Simulation summary

| crystal | symmetry | case | theory | remark | result |
|---|---|---|---|---|---|
| carborundum | P6_3mc | C_i at a pure-edge threading dislocation with b = 1/3⟨11-20⟩, polytype 4H, 1/3⟨11-20⟩(1-100) slip system, ξ = [0001], minimum-energy core among those found, linear defect density of 1 per 10.1 Å | DFT (r2SCAN) | not checked against measurements | charge transition level ε(+1/0) at the dislocation core, relative to the bulk VBM 0.76 eV; ε(+2/+1) − E_VBM in the bulk 0.62 eV; ε(+1/0) − E_VBM in the bulk 1.12 eV; ε(0/-1) − E_VBM in the bulk 2.22 eV; ε(-1/-2) − E_VBM in the bulk 2.35 eV |
| elemental silicon | Fd-3m | gallium interstitial at the extrinsic Frank partial, Burgers vector 1/3⟨111⟩, line along ⟨110⟩, fault plane (111), core structure: 5/7 ring, with every atom fourfold, one defect per 15.4 Å of line | DFT (r2SCAN) | not checked against measurements | charge transition level ε(+1/0) at the dislocation core, relative to the bulk VBM 0.36 eV; charge transition level ε(0/-1) at the dislocation core, relative to the bulk VBM 0.37 eV |